First-principles data

[LAK on r2SCAN geometries] melt-quenched amorphous InGaZnO₄ (quench rate 270 K/ps), Ga atom (neighbours O at 1.78, 1.89, 2.00 and 2.02 Å; nearest metal Ga at 2.83 Å; 1.67 Å from the defect) at an O vacancy (charge +1; the missing O was bonded to 1 In and 2 Ga; nearest metals Ga at 1.5 Å, Ga at 1.7 Å, In at 2.4 Å, In at 3.4 Å and In at 3.7 Å) (remark: not checked against measurements; a learned potential made the glass; the isotropic part lacks core polarization; this form is never the stable one in HSE06): ⁶⁹Ga isotropic hyperfine coupling constant = 715 MHz, ⁶⁹Ga principal hyperfine coupling (smallest in magnitude) = 673 MHz, ⁶⁹Ga HFC tensor principal value of intermediate magnitude = 675 MHz, ⁶⁹Ga hyperfine tensor eigenvalue of greatest magnitude = 797 MHz
[r2SCAN] amorphous Ga2O3, Ga atom (neighbours O at 1.91, 1.91, 1.93, 1.94 and 2.21 Å; nearest metal Ga at 2.96 Å; 3.76 Å from the defect) at an O vacancy (charge +1; the missing O was bonded to 3 Ga; nearest metals Ga at 1.6 Å, Ga at 1.9 Å, Ga at 2.3 Å, Ga at 3.0 Å and Ga at 3.7 Å) (remark: not checked against measurements; a learned potential made the glass; this method's Ga and In couplings were 30 to 70% too small in two measured radicals; the isotropic part lacks core polarization; this form is never the stable one in HSE06): ⁶⁹Ga isotropic hyperfine coupling constant = 66.0 MHz, ⁶⁹Ga principal hyperfine coupling (smallest in magnitude) = 63.2 MHz, ⁶⁹Ga HFC tensor principal value of intermediate magnitude = 63.4 MHz, ⁶⁹Ga hyperfine tensor eigenvalue of greatest magnitude = 71.4 MHz